{"compound": "TaVCN", "space_group": "Pmm2", "method": "rVV10", "net magnetic moment μ [μ_B/atom]": 0.02}
{"compound": "Na₂Hf₃Cl₈", "space_group": "R3m", "method": "DFT-PBEsol", "formation energy from the elements [eV/atom]": -1.56}
{"compound": "Sr₂MgReO₆", "space_group": "Fm3̄m", "system": "+6.75% shear strain between [001] and [110]", "method": "DFT-r2SCAN", "net magnetic moment μ [μ_B/atom]": 0.10}
{"compound": "osbornite (TiN)", "system": "+3% uniaxial strain along [001], other dimensions held", "method": "DFT-PBEsol", "frequency of the lowest Γ-point optical mode (negative values denote imaginary frequencies) [cm⁻¹]": 444.7}
{"compound": "Sr₂ZrPbO₆", "space_group": "Pmm2", "method": "DFT-PBE", "remark": "doubtful: it includes the strain energy of another functional's geometry", "formation energy from the elements [eV/atom]": -2.44}
{"compound": "half-Heusler TiCoAs", "space_group": "F-43m", "system": "+4.5% shear strain between [001] and [110]", "method": "PET-OMAD-S (machine-learned potential)", "frequency of the lowest Γ-point optical mode (negative values denote imaginary frequencies) [cm⁻¹]": 237.4}
{"compound": "ZnV₂O₆", "space_group": "C2/m", "method": "DFT-PBE", "mass density [g cm⁻³]": 3.594, "mean nearest-neighbor separation [angstrom]": 1.748, "a-axis length [angstrom]": 9.908, "unit-cell edge length b [angstrom]": 3.562, "c-axis lattice parameter [angstrom]": 6.976, "interaxial angle β in the conventional cell [deg]": 98.81, "expt.": "ZnV2O6 (C2): density = 4350 kg/m³"}
{"compound": "MoCoSi", "space_group": "P-62m", "method": "DFT-r2SCAN", "electronic DOS in a window of about ±0.2 eV centered on the Fermi energy [states/eV per atom]": 0.933}